Simulation summary

Q: What does r2SCAN give for NaCaPd8Al2 (P4/nmm)?
A: The magnetic moment per atom is 0.00 μB per atom.

Q: What does HSE06 give for Mg5Zn5Te6Se4 (P-4m2)?
A: The magnetic moment per atom is 0.00 μB per atom.

Q: What does r2SCAN+U give for Mg3Mo7O24 (Pc)?
A: The magnetic moment per atom is 0.00 μB per atom.

Task: estimate the r2SCAN result for Cu4S3 (P2_12_12) (remark: the magnetic order is undecided).
Answer: magnetic moment per atom 0.03 μB per atom

Q: What does PBEsol give for Zr4Nb4Si8Sb4Se3S (P4mm)?
A: The magnetic moment per atom is 0.00 μB per atom.

Task: estimate the r2SCAN+rVV10 result for NbSe2 (P63/mmc).
Answer: magnetic moment per atom 0.00 μB per atom

Task: estimate the r2SCAN+U+rVV10 result for Ni7PtGa16S32 (C2/m).
Answer: magnetic moment per atom 0.00 μB per atom

Task: estimate the r2SCAN result for enargite Cu3AsS4.
Answer: magnetic moment per atom 0.00 μB per atom

Q: What does HSE06 give for Se2S (C2)?
A: The magnetic moment per atom is 0.00 μB per atom.

Q: What does r2SCAN give for Ni2PdGe3 (Cmmm)?
A: The magnetic moment per atom is 0.00 μB per atom.

Task: estimate the r2SCAN+rVV10 result for CsIr2S4 (Pm).
Answer: magnetic moment per atom 0.00 μB per atom

Task: estimate the r2SCAN+rVV10 result for K2W7S16 (Pc).
Answer: magnetic moment per atom 0.00 μB per atom